DFT results

Formula	Space group	System	Functional	Remark	Highest optical phonon frequency at Γ [1/cm]
La₆LuScO₂	Fm3̄m, No. 225	(001) in-plane biaxial strain of +1%	r2SCAN meta-GGA	without LO-TO splitting	317
ordered Mg₀.₅Hg₀.₅Te	P4̄m2, No. 115	(001) in-plane biaxial strain of -0.5%	vdW-DF3-opt1	without LO-TO splitting	251
Ni₃Ag₃Sn₂	P6̄m2, No. 187	-	SevenNet-l3i5 (machine-learned potential)	without LO-TO splitting	199
Ni₂AgGa₂	P3̄m1, No. 164	lattice parameters set to Pt₂AgGa₂ values	r2SCAN meta-GGA	without LO-TO splitting	165
InAl3As2Sb2	R3m	at 1.5 GPa	GGA-PBEsol	without LO-TO splitting	370
TiSi3C4	Amm2	-2% biaxial strain in the (001) plane	r2SCAN meta-GGA	without LO-TO splitting	852
Rb₂SrSnS₄	I4̄2m, No. 121	-	GGA-PBEsol	without LO-TO splitting	322
Fe₄Al₃Si	P4/mmm, No. 123	-	HSE06 hybrid DFT	doubtful: it relaxed to a cell whose proportions differ from the given one's by over 8%; without LO-TO splitting	474
HfSeTe	P3m1, No. 156	under uniaxial strain of +3.6% in the [112̄0] direction, other dimensions fixed	r2SCAN+D3(BJ)	without LO-TO splitting	206
Nb₂VAu₂	I4/mmm, No. 139	-	GGA-PBEsol	without LO-TO splitting	274
Sn₂ZnN	P6₃/mmc, No. 194	lattice parameters set to Ti₂ZnN values	r2SCAN meta-GGA	without LO-TO splitting	372
Cs₂CaMgBi₂	P4̄m2, No. 115	-	PET-MAD-S 1.6 (machine-learned potential)	without LO-TO splitting	200